Simulation summary

Q: What does GGA-PBEsol give for InAlPBi (#160) (-3% biaxial strain in the (0001) plane) (remark: doubtful)?
A: The N(E) within ~0.2 eV of EF is 0.050 states/eV per atom.